At the optB88-vdW level, Ta₃Mo₅ [Im3̄m] (with the lattice vectors of V₃Mo₅) shows a density of states N(E) averaged over approximately EF ± 0.2 eV of 0.452 states/eV per atom. According to HSE06, LuCuSi [P6₃mc] (+3% isotropic strain within the (0001) plane) has a density of states N(E) averaged over approximately EF ± 0.2 eV of 0.099 states/eV per atom, a strain energy of 18.95 meV/atom and an average in-plane stress (tensile positive) of 5.769 GPa. According to LDA, Na₂SnSTe₂ [P3m1] (remark: doubtful) has a density of states N(E) averaged over approximately EF ± 0.2 eV of 0.511 states/eV per atom. According to HISS, NbAsS [Immm] (remark: doubtful: it relaxed to a cell whose proportions differ from the given one's by over 8%) has a density of states N(E) averaged over approximately EF ± 0.2 eV of 0.102 states/eV per atom. According to r2SCAN, Zn3GeAl [P63mc] (remark: doubtful: the k-mesh, or the interpolation on it, may be too coarse) has a density of states N(E) averaged over approximately EF ± 0.2 eV of 0.270 states/eV per atom. According to HSE06, Mg3IrGa3Ge2 [P-62m] (remark: doubtful) has a density of states N(E) averaged over approximately EF ± 0.2 eV of 0.336 states/eV per atom. At the OFR2 level, W2Si3C5 [P3m1] shows a density of states N(E) averaged over approximately EF ± 0.2 eV of 0.359 states/eV per atom. According to LAK, Ta₂WNb₃ [Amm2] has a density of states N(E) averaged over approximately EF ± 0.2 eV of 1.103 states/eV per atom.